Calculated properties

r2SCAN with spin–orbit coupling + Boltzmann transport with a constant mean free path run on fluorite-type PtIn₂, geometry optimized at the r²SCAN level (remark: the same calculation in r2SCAN missed its lab check) finished: ordinary low-field Hall coefficient R_H at 295 K (negative for electrons) = 0.675 ×10⁻¹⁰ m³/C
HSE06 on r2SCAN geometries run on amorphous In-Ga-Zn-O (In:Ga:Zn = 2:1:3), O atom (bonded to 1 In, 1 Ga and 1 Zn; 2.62 Å from the defect) at an O vacancy holding one H (charge -1; as H on metal; the missing O was bonded to 1 In, 2 Ga and 1 Zn; nearest metals Ga at 1.3 Å, In at 1.7 Å, Zn at 2.7 Å, Ga at 3.1 Å and Zn at 3.3 Å) (remark: such values missed their lab check; a learned potential made the glass; metals trap two of the electrons, and in HSE06 such forms are almost never as stable as charge +1) finished: ¹⁷O C_Q = 4.78 MHz
PBEsol on r2SCAN+rVV10 geometries run on perovskite polymorph of SrTiO₃, (001) film clamped to the lattice of BaSnO3, space group Ima2, pseudocubic axes a ≤ b (remark: not checked against measurements) finished: mean Sr Born charge Z* parallel to a = 2.64 e, mean Born effective charge Z*_bb of Sr = 2.64 e, average c-axis Born charge of strontium = 2.43 e, mean Ti Born charge Z* parallel to a = 5.03 e, mean Born effective charge Z*_bb of Ti = 5.03 e, average c-axis Born charge of titanium = 6.49 e
rev-vdW-DF2 run on SiHCl3 adsorbed on Ni(111) (remark: some starts fell apart, so it may be short-lived) finished: change in zero-point energy upon adsorption = 0.01 eV, net QTAIM charge on the adsorbate = -0.03 e, work-function difference between the surface with and without the adsorbate, one adsorbate per 0.85 nm² = -0.74 eV, highest harmonic wavenumber of the adsorbate = 2231 cm^-1